First-principles data

monoclinic SnTi2O6 (C2, #5), neutral hydrogen at an interstitial site (H(i)), 36-site supercell by PBEsol -> maximum host-atom displacement Δr_max 1.001 Å
orthorhombic CsSi (Cmcm, #63), neutral boron at an interstitial site (B(i)), 36-site supercell by PBEsol -> maximum host-atom displacement Δr_max 0.786 Å